Computed values

| crystal | symmetry | case | theory | remark | result |
|---|---|---|---|---|---|
| W<sub>2</sub>C | No. 162 | Cd<sub>i</sub> center | RPBE on r2SCAN geometries | not checked against measurements | E<sub>sol</sub>(Cd) vs. bulk Cd 7.34 eV |
| Nb<sub>4</sub>N<sub>3</sub> | No. 139 | Mn<sub>N</sub> center, most stable of the symmetry-inequivalent sites, chemical-potential limits from the pure elements or the onset of spontaneous vacancies, other compounds neglected | PBEsol on r2SCAN geometries | not checked against measurements | heat of solution of bulk manganese at the Nb-rich limit 3.57 eV; heat of solution of bulk manganese at the N-rich limit 6.28 eV |
| Ta<sub>5</sub>N<sub>6</sub> | No. 193 | Re<sub>i</sub> center | optB86b-vdW on r2SCAN geometries | not checked against measurements | E<sub>sol</sub>(Re) vs. bulk Re 4.17 eV |
| glassy Ta<sub>2</sub>O<sub>5</sub> | - | one Kr atom, lowest-energy site in one cell, centered 2.34 Å from the nearest atom of the pristine glass, shortest contact Kr–O 2.70 Å | r2SCAN on r2SCAN+rVV10 geometries | not checked against measurements; a learned potential made the glass | E(host + dissolved gas) − E(host) − E(free gas) 1.53 eV |
| Os | P63/mmc | N trapped at a vacancy, N next to 3 Os, including the vacancy's formation, N taken from N2 gas | r2SCAN+rVV10 on rescaled r2SCAN geometries | not checked against measurements | E<sub>sol</sub> (no ZPE) 4.42 eV; solution energy including r2SCAN zero-point energy 4.44 eV |
| MoP | No. 187 | Na<sub>Mo</sub> center | PBEsol on r2SCAN geometries | not checked against measurements | solution energy of Na relative to bulk Na and bulk Mo 2.83 eV |
| Rh interstitial in a-GeO<sub>2</sub> | - | net charge +1, Fermi energy at midgap, cell average over ground-state sites | r2SCAN+rVV10 on r2SCAN geometries | not checked against measurements; a learned potential made the glass | E<sub>sol</sub> vs. bulk Rh 1.70 eV; solution energy referenced to the isolated Rh atom -4.09 eV |
| an extra La atom in amorphous HfO2 | - | charge +3, Fermi level at mid-gap, mean over cells' lowest sites | HSE06 on r2SCAN geometries | not checked against measurements; a learned potential made the glass | solution energy referenced to the isolated La atom -8.59 eV |
| Ti<sub>2</sub>AlC | No. 194 | Hf<sub>Ti</sub> center | RPBE on r2SCAN geometries | not checked against measurements | solution energy of Hf relative to bulk Hf and bulk Ti 0.26 eV |
| RhSi | Pnma | Li on Si's site | optB86b-vdW on r2SCAN geometries | not checked against measurements | solution energy of Li relative to bulk Li and bulk Si 1.58 eV |
| glassy MgSiO<sub>3</sub> | - | one N2 molecule, lowest-energy site in one cell, centered 2.58 Å from the nearest atom of the pristine glass, shortest contact N–Mg 2.44 Å | rev-vdW-DF2 on r2SCAN+rVV10 geometries | not checked against measurements; a learned potential made the glass | E(host + dissolved gas) − E(host) − E(free gas) -0.17 eV |
| NbC | No. 225 | Ge<sub>i</sub> center | r2SCAN | not checked against measurements; it pushes an atom of C off its site | E<sub>sol</sub>(Ge) vs. bulk Ge 7.84 eV |
| Ti<sub>3</sub>SiC<sub>2</sub> | No. 194 | Li<sub>Ti</sub> center, energetically preferred site among the inequivalent ones | r2SCAN | not checked against measurements | solution energy of Li relative to bulk Li and bulk Ti 3.05 eV |
| ZrSi<sub>2</sub> | No. 63 | S bound to the Zr vacancy, S with 2 Si and 5 Zr neighbours, host Si off its lattice sites, vacancy formation included, μ_S from S<sub>2</sub> gas, μ_Zr from elemental Zr | PBEsol on rescaled r2SCAN geometries | not checked against measurements | E<sub>sol</sub> (no ZPE) 3.67 eV; solution energy including r2SCAN zero-point energy 3.69 eV |
| an extra W atom in amorphous SiO2 | - | charge +1, Fermi level at mid-gap, mean over cells' lowest sites | HSE06 on r2SCAN geometries | not checked against measurements; a learned potential made the glass | solution energy referenced to the isolated W atom -2.20 eV |
| PtAl<sub>2</sub> | No. 225 | Ti<sub>Pt</sub> center | optB86b-vdW on r2SCAN geometries | not checked against measurements | solution energy of Ti relative to bulk Ti and bulk Pt 4.27 eV |
| RuTi | No. 221 | Cl bound to the Ti vacancy, Cl coordinated by 8 Ru and 5 Ti, vacancy formation energy included, Cl referenced to Cl<sub>2</sub> gas and removed Ti to elemental Ti | RPBE on rescaled r2SCAN geometries | not checked against measurements | E<sub>sol</sub> (no ZPE) 4.71 eV; solution energy including r2SCAN zero-point energy 4.73 eV |
| Mo3Al | Pm-3n | Sn on Mo's site, rich limits set by the pure elements or spontaneous vacancies, ignoring other compounds | PBEsol on r2SCAN geometries | not checked against measurements | heat of solution of bulk tin at the Mo-rich limit 2.18 eV; heat of solution of bulk tin at the Al-rich limit 1.86 eV |
| MoC | No. 187 | Cd<sub>C</sub> center | r2SCAN | not checked against measurements | defect formation energy of dissolved Cd, carbon chemical potential from diamond, Cd from its bulk 9.75 eV |
| RuSi | No. 221 | Ta<sub>Ru</sub> center | RPBE on r2SCAN geometries | not checked against measurements | solution energy of Ta relative to bulk Ta and bulk Ru 1.77 eV |
| Ti5Si3 | P63/mcm | interstitial Br, most stable site, Br next to 6 Ti, Br taken from Br2 gas | PBEsol on rescaled r2SCAN geometries | not checked against measurements | E<sub>sol</sub> (no ZPE) -0.63 eV; solution energy including r2SCAN zero-point energy -0.60 eV |
| ScAl | Pm-3m | interstitial B, most stable site, B next to 2 Al and 4 Sc, B taken from α-rhombohedral B | PBEsol on rescaled r2SCAN geometries | not checked against measurements | E<sub>sol</sub> (no ZPE) 1.10 eV |
| MoN | No. 62 | Zn<sub>N</sub> center, rich limits from the elemental reference phases or the onset of spontaneous vacancy formation, neglecting secondary compound phases | PBEsol on r2SCAN geometries | not checked against measurements; the perfect host can distort, which makes this less sure | heat of solution of bulk zinc at the Mo-rich limit 4.01 eV; heat of solution of bulk zinc at the N-rich limit 5.08 eV |
| Pd<sub>2</sub>Si | No. 189 | Li<sub>Pd</sub> center, most stable of the symmetry-inequivalent sites, chemical-potential limits from the pure elements or the onset of spontaneous vacancies, other compounds neglected | RPBE on r2SCAN geometries | not checked against measurements | heat of solution of bulk lithium at the Pd-rich limit -0.07 eV; heat of solution of bulk lithium at the Si-rich limit -1.06 eV |
| Ti<sub>2</sub>CN | No. 141 | Ga<sub>N</sub> center, atomically ordered alloy | RPBE on r2SCAN geometries | not checked against measurements | Ga impurity formation energy, referenced to bulk Ga and N<sub>2</sub> 5.95 eV |
| NiSi<sub>2</sub> | No. 225 | Ca<sub>Si</sub> center, rich limits from the elemental reference phases or the onset of spontaneous vacancy formation, neglecting secondary compound phases | optB86b-vdW on r2SCAN geometries | not checked against measurements | heat of solution of bulk calcium at the Ni-rich limit 0.42 eV; heat of solution of bulk calcium at the Si-rich limit 0.91 eV |
| Ge interstitial in a-Ir<sub>45</sub>Ta<sub>55</sub> | - | initially placed in the largest voids and relaxed, averaged over sites | RPBE on r2SCAN geometries | not checked against measurements; a learned potential made the glass | E<sub>sol</sub> vs. bulk Ge -0.07 eV |
| excess Ni atom dissolved in fluorosilicate glass (SiOF) at 7% F | - | net charge 0, mean of per-cell minimum-energy sites | PBEsol on r2SCAN geometries | not checked against measurements; the glass is a bond-switching model | E<sub>sol</sub> vs. bulk Ni 3.46 eV; solution energy referenced to the isolated Ni atom -2.00 eV |
| Na interstitial in a-Ni<sub>55</sub>W<sub>45</sub> | - | initially placed in the largest voids and relaxed, averaged over sites | RPBE on r2SCAN geometries | not checked against measurements; a learned potential made the glass | E<sub>sol</sub> vs. bulk Na 2.79 eV; insertion energy at the transition state of the easiest hop, with respect to bulk Na 4.46 eV |
| TiSi<sub>2</sub> | No. 63 | Ag<sub>Ti</sub> center, rich limits from the elemental reference phases or the onset of spontaneous vacancy formation, neglecting secondary compound phases | r2SCAN | not checked against measurements | heat of solution of bulk silver at the Ti-rich limit 4.54 eV; heat of solution of bulk silver at the Si-rich limit 3.13 eV |
| OsAl | No. 221 | vanadium-on-Al substitution, rich limits from the elemental reference phases or the onset of spontaneous vacancy formation, neglecting secondary compound phases | RPBE on r2SCAN geometries | not checked against measurements | heat of solution of bulk vanadium at the Os-rich limit -1.11 eV; heat of solution of bulk vanadium at the Al-rich limit -0.38 eV |
| TiAlN<sub>2</sub> | No. 141 | In<sub>Al</sub> center, atomically ordered alloy | RPBE on r2SCAN geometries | not checked against measurements | solution energy of In relative to bulk In and bulk Al 4.57 eV |